| Crystal | System | Method | Spin population summed over all Ge atoms [electrons] | Spin population summed over all P atoms [electrons] | Spin population summed over all Si atoms [electrons] |
|---|---|---|---|---|---|
| zinc blende Si$_{0.5}$Ge$_{0.5}$ | vacancy–phosphorus defect pair (v$_\text{Si}$–P$_\text{Ge}$), ordered alloy, q = -2, S = 1/2, near-Cs symmetry | PBEsol on HSE06 geometries | 0.55 | 0.01 | 0.44 |